{"compound": "low-density a-InGaZnO₄ (ρ = 5.24 g/cm³)", "system": "O vacancy holding one H (charge 0; as H on metal; the missing O was bonded to 1 Ga and 2 Zn; nearest metals Ga at 1.8 Å, Zn at 1.9 Å, Zn at 2.1 Å, Zn at 2.8 Å and Zn at 3.8 Å)", "method": "DFT (r2SCAN)", "remark": "not checked against measurements; a learned potential made the glass; it may ionize in a larger cell; this form is never the stable one in HSE06", "standard deviation of the full EPR spectrum due to In, Ga and H hyperfine splittings [mT]": 54.8, "RMS field spread σB of the whole In, Ga and H EPR hyperfine pattern about its center of gravity (largest single-nucleus contribution excluded) [mT]": 12.0, "normalized participation ratio of the spin density (~170-atom cell)": 0.049}